Calculated properties

- orthorhombic MgGeN2 (Pna21), (210) surface: DFT-r2SCAN (remark: may be polar) surface energy σ 2.05 J/m^2